First-principles data

| Crystal | Symmetry | System | Method | Remark | Result |
|---|---|---|---|---|---|
| NbPd12Al3 | P4/mmm, no. 123 | substitutional Zn on the Pd site (site 2 of 5), 4.17% Zn | GGA-PBEsol | - | density of states within about 0.4 eV of the Fermi level 0.409 states/eV per atom |
| In2Ga3P4As | Cm, no. 8 | neutral In vacancy (next to 4 P), 30-atom cell | r²SCAN | - | mean outward shift of the defect site's first shell of neighbours -0.214 Å; largest shift of a host atom 0.290 Å |
| GaAlS3 | Pnma, no. 62 | (010)-oriented surface, 3.6 Å film | DFT-LDA | - | ionization potential 6.49 eV |
| In2AlNP2 | Imm2, no. 44 | - | HSE | - | calculated smallest direct gap 0.720 eV |
| FeSi-type RuGe | - | substitutional Li on the Ru site, 6.25% Li | r²SCAN | - | lattice constant a 4.849 Å; mean distance from the doped site to its 13 nearest neighbours 2.751 Å; change in volume per atom -0.529 % |
| PtCoGe | P3m1, no. 156 | neutral Co vacancy (14-fold site), 36-atom cell | GGA-PBEsol | doubtful: the cells may be in different spin or electronic states, so their differences needn't come from the stated change | spin polarisation near the Fermi level -4.88 %; net spin moment of the cell 1.588 μB; largest spin moment on one atom 0.775 μB |
| Y6GeP2Se3 | P-1, no. 2 | - | BEEF-vdW | - | density of states within about 0.4 eV of the Fermi level 0.295 states/eV per atom |
| Cd3MgS4 | Cm | - | r²SCAN | - | electron effective mass 0.19 m_e |
| Hf2Sn2S5Se3 | P3m1, no. 156 | - | TM | - | calculated widest gap near the Fermi level 0.706 eV; calculated gap between filled and empty levels 0.706 eV |
| Ni9Ge2As | P4/mmm, no. 123 | substitutional Si on the Ge site, 1 in 8 | HSE | doubtful: the average over energy may be far from the value at the Fermi level itself, and can even change the other way | density of states within about 0.4 eV of the Fermi level 0.323 states/eV per atom |
| Sc2Hf2Co3 | R-3m, no. 166 | (10-11)-oriented surface, 11.2 Å film | r²SCAN | - | surface energy 1.87 J/m2 |
| Ba2Ag2CoO2Se2 | I4/mmm, no. 139 | - | GGA-PBEsol | - | magnetic moment 0.26 μB/atom |
| K2Mg2AsSb | P4mm, no. 99 | - | DD-RSH-CAM | - | calculated band gap 1.95 eV |
| H4CoO2Br2 | C2/m, no. 12 | neutral H vacancy, 27-atom cell | HSE12s | - | calculated gap between filled and empty levels 2.610 eV; net spin moment of the cell 10 μB |
| MgCd2Cl6 | C2/m | sheet, 2 layers | HSEsol | - | calculated band gap 5.30 eV |
| ZrTa2MoGe2 | Fmm2, no. 42 | - | MS-PBEl | - | density of states within about 0.4 eV of the Fermi level 0.686 states/eV per atom |